Compound & Symmetry & Case & measured & Method & Electron affinity [eV] \\
\hline
zincblende indium(III) arsenide & F4̄3m & (110) surface plane, 4.3 Å thick film & electron affinity = 4.9 eV (single crystal, (110) face, photoelectric threshold minus gap) & HSE06 & 3.30 \\
Sn₂GeSeTe₂ & P3m1 & (112̄0) surface plane, 4.3 Å thick film & - & GGA-PBEsol & 3.88 \\